{"formula": "InMgSm", "sg": "P-62m", "xc": "r2SCAN meta-GGA", "permittivity at 633 nm (ε1)": -1.3, "permittivity at 633 nm (ε2)": 24}
{"formula": "TaSr2LiN3F", "sg": "Pbca", "xc": "r2SCAN meta-GGA", "nearest neighbours (Li–F) [Å]": 1.90, "nearest neighbours (Ta–N) [Å]": 1.91, "nearest neighbours (Sr–F) [Å]": 2.53, "nearest neighbours (Sr–N) [Å]": 2.60}
{"formula": "TlBi3O4Cl2", "sg": "Amm2", "xc": "r²SCAN+SOC", "valence spin splitting [meV]": 9, "conduction spin splitting [meV]": 85, "conduction spin splitting coefficient α [eV Å]": 0.91}
{"formula": "Sn2Ti6Sb", "sg": "P-62m", "xc": "r2SCAN meta-GGA", "mean Bader charge (Ti) [e]": 0.97, "mean Bader charge (Sn) [e]": -1.84, "mean Bader charge (Sb) [e]": -2.13}
{"formula": "Ba3Ta2S7", "sg": "Cmmm", "xc": "r²SCAN+rVV10", "states at the Fermi level per eV per atom of its element (Ba 5d)": 0.078, "states at the Fermi level per eV per atom of its element (Ta 5d)": 1.00, "states at the Fermi level per eV per atom of its element (S 3p)": 0.096}
{"formula": "RhPd2Sb", "sg": "P4/mmm", "xc": "r2SCAN meta-GGA", "colour CIELAB (L*)": 82, "colour CIELAB (a*)": 0.00, "colour CIELAB (b*)": -2, "colour CIELAB (C*)": 2}
{"formula": "C10H14F3NO3S", "sg": "P21", "xc": "HSE06 hybrid DFT", "calculated least direct gap [eV]": 4.04, "calculated band gap with spin-orbit coupling [eV]": 4.04}
{"formula": "Ni4MgCa2Sb3", "sg": "P-4m2", "xc": "r2SCAN meta-GGA", "density [g/cm³]": 6.12}
{"formula": "BeZr2As", "sg": "P2_1/m", "xc": "r2SCAN meta-GGA", "plasma frequency [eV]": 3.76, "rms Fermi velocity [×10⁵ m/s]": 4.46, "resistivity times mean free path [×10⁻¹⁶ Ω m²]": 16.4, "lowest plasma frequency [eV]": 2.65, "highest plasma frequency [eV]": 4.94, "resistivity times mean free path along best axis [×10⁻¹⁶ Ω m²]": 9.94}
{"formula": "ScSr2HO3", "sg": "P4/nmm", "xc": "r2SCAN meta-GGA", "mean Bader basin volume (Sr) [Å³]": 18.2, "mean Bader basin volume (Sc) [Å³]": 8.4, "mean Bader basin volume (O) [Å³]": 15.3, "mean Bader basin volume (H) [Å³]": 16.1}
{"formula": "PbInTiBr6", "sg": "P1", "xc": "r²SCAN+U+rVV10", "electron mass within layers [m_e]": 6.2, "electron density of states mass [m_e]": 6.3, "effective density of conduction states at 300 K [per cm³]": 4e+20, "distance to the next conduction band of its spin [eV]": 0.01, "distance to the conduction bottom of the other spin [eV]": 0.60, "hole mass [m_e]": 2.3}
{"formula": "HfSi2", "sg": "P6_222", "xc": "r2SCAN meta-GGA", "field gradient Vzz (Hf) [×10²¹ V/m²]": 4.77, "field gradient's asymmetry (Hf)": 0.01, "quadrupole coupling size (Hf) [MHz]": 389, "highest NQR line (Hf) [MHz]": 83.3, "field gradient Vzz (Si) [×10²¹ V/m²]": -2.95, "field gradient's asymmetry (Si)": 0.45}